Simulation summary

Task: estimate the LDA (VWN) result for a (010) surface slab of TiNi (with a thickness of about 10 Å).
Answer: density of electronic states g(E) within roughly 0.2 eV on either side of the Fermi level 1.022 states/eV per atom